{"compound": "amorphous In-Zn-O with In:Zn = 2:1", "system": "O atom (bonded to 4 In; 3.50 Å from the defect) at interstitial H (charge -1; as a hydroxyl; nearest metals In at 2.4 Å, In at 2.5 Å, Zn at 2.6 Å, In at 2.7 Å and In at 2.8 Å)", "method": "HSE06 on r2SCAN geometries", "remark": "such values missed their lab check; a learned potential made the glass; it may ionize in a larger cell; metals trap two of the electrons, and in HSE06 such forms are almost never as stable as charge +1; includes a lasting rearrangement of the glass", "¹⁷O quadrupole coupling constant (C_Q) [MHz]": 3.21}
{"compound": "amorphous Ga-Zn-O with Ga:Zn = 2:1", "system": "O atom (bonded to 3 Ga at 1.82 to 2.03 Å), quenched structure 7, no defects", "method": "HSE06 on r2SCAN geometries", "remark": "such values missed their lab check; a learned potential made the glass", "¹⁷O quadrupole coupling constant (C_Q) [MHz]": 5.30}
{"compound": "amorphous multicomponent oxide with In, Ga and Zn cations in a mole ratio of 1:3:6", "system": "O atom (bonded to 1 Ga and 3 Zn; 3.77 Å from the defect) at interstitial H (charge +1; as a hydroxyl; nearest metals Ga at 2.4 Å, Ga at 2.5 Å, Zn at 2.8 Å, In at 3.4 Å and Zn at 3.5 Å)", "method": "LAK on r2SCAN geometries", "remark": "such values missed their lab check; a learned potential made the glass", "¹⁷O quadrupole coupling constant (C_Q) [MHz]": 2.46}
{"compound": "amorphous In-Ga-O with In:Ga = 1:5", "system": "O atom (bonded to 3 Ga at 1.84 to 2.03 Å) (the lower in coupling of 2 such), quenched structure 3, no defects", "method": "HSE06 on r2SCAN geometries", "remark": "such values missed their lab check; a learned potential made the glass", "¹⁷O quadrupole coupling constant (C_Q) [MHz]": 4.75}
{"compound": "amorphous multicomponent oxide with In, Ga and Zn cations in a mole ratio of 1:3:2", "system": "O atom (bonded to 1 In and 2 Ga; 2.96 Å from the defect) at an O vacancy holding one H (charge -1; as H on metal; the missing O was bonded to 2 Ga and 1 Zn; nearest metals Ga at 1.6 Å, Zn at 1.7 Å, Ga at 1.9 Å, Ga at 2.9 Å and Zn at 3.4 Å)", "method": "HSE06 on r2SCAN geometries", "remark": "such values missed their lab check; a learned potential made the glass; it may ionize in a larger cell; metals trap two of the electrons, and in HSE06 such forms are almost never as stable as charge +1", "¹⁷O quadrupole coupling constant (C_Q) [MHz]": 4.84}
{"compound": "amorphous In-Ga-Zn oxide (In:Ga:Zn = 2:1:1)", "system": "O atom (bonded to 3 In and 1 Zn; 3.78 Å from the defect) at an O vacancy holding one H (charge -1; as H on metal; the missing O was bonded to 2 In and 1 Ga; nearest metals In at 2.0 Å, In at 2.1 Å, Ga at 2.1 Å, Zn at 2.7 Å and Zn at 3.2 Å)", "method": "DFT-r2SCAN", "remark": "such values missed their lab check; a learned potential made the glass; it may ionize in a larger cell; metals trap two of the electrons, and in HSE06 such forms are almost never as stable as charge +1", "¹⁷O quadrupole coupling constant (C_Q) [MHz]": -2.06, "asymmetry η_Q of the quadrupole coupling tensor": 0.84}
{"compound": "amorphous multicomponent oxide with In, Ga and Zn cations in a mole ratio of 1:1:2", "system": "O atom (bonded to 2 In and 2 Zn; 2.05 Å from the defect) at an O vacancy (charge +2; the missing O was bonded to 4 Zn; nearest metals Zn at 1.9 Å, Zn at 2.2 Å, Zn at 2.4 Å, Zn at 2.7 Å and Zn at 2.9 Å)", "method": "HSE06 on r2SCAN geometries", "remark": "such values missed their lab check; a learned potential made the glass", "¹⁷O quadrupole coupling constant (C_Q) [MHz]": 1.64}
{"compound": "amorphous Ga-Zn-O with Ga:Zn = 5:1", "system": "O atom (bonded to 3 Ga; 2.79 Å from the defect) at an O vacancy (charge +2; the missing O was bonded to 3 Ga; nearest metals Ga at 1.8 Å, Ga at 2.0 Å, Ga at 2.4 Å, Ga at 3.2 Å and Ga at 3.2 Å)", "method": "DFT-r2SCAN", "remark": "such values missed their lab check; a learned potential made the glass", "¹⁷O quadrupole coupling constant (C_Q) [MHz]": 6.49, "asymmetry η_Q of the quadrupole coupling tensor": 0.12}